Calculated properties

a mean-field microkinetic model on rev-vdW-DF2 (worse than guessing on published processes) predicts that three-step thermal ALD of Ir on Ir(211) ([Ir(chd)(MeCp)] → O2 → H2) (doses: 10 Pa for 2 s then 100 Pa for 10 s then 100 Pa for 10 s, with 5 s purges, chd: 1,3-cyclohexadiene) (remark: this model missed its lab check; every site acts as a step edge in the model; the precursor already loosens a ligand as it lands; the model has no sink for the precursor's carbon, so any that stays limits growth; by-products leave only because the model's crowding weakens their binding; self-limited growth, with solid C favoured; growth that counts as self-limited may still rise with the dose) has a net growth per cycle (GPC) of Ir at 300 °C of 3.1 atoms/nm².